With WC, we obtain for SrMgTi2O6 (space group Fm-3m, cubic) (remark: doubtful: it includes the strain energy of another functional's geometry) a formation energy referenced to the Pm-3m phases of SrTiO3 and MgTiO3 of 5.892 meV atom⁻¹.